According to PBEsol, ordered In0.5Al0.5ScO3 (R3) has an energy of mixing from InSc3O6 and InAl3O6 in the R3 structure of 14.08 meV/atom.